First-principles data

Within HSE06, the beryllium self-interstitial (Beᵢ) in BeHgSe₂ (#33) (remark: further charges may be stable) is found to have a (1+/2+) level relative to the valence band maximum of 1.57 eV, a (1+/2+) level's depth below the conduction band minimum of 0.34 eV, a (0/1+) level relative to the valence band maximum of 1.63 eV and a (0/1+) level's depth below the conduction band minimum of 0.28 eV.
Within r2SCAN with HSE06 band edges, an antimony-on-fluorine antisite defect (Sb_{F}) in MgSrSbF (#129) is found to have a (1+/2+) level relative to the valence band maximum of 0.63 eV, a (1+/2+) level's depth below the conduction band minimum of 1.06 eV, a (0/1+) level relative to the valence band maximum of 0.71 eV, a (0/1+) level's depth below the conduction band minimum of 0.98 eV, a (1−/0) level relative to the valence band maximum of 1.48 eV and a (1−/0) level's depth below the conduction band minimum of 0.20 eV.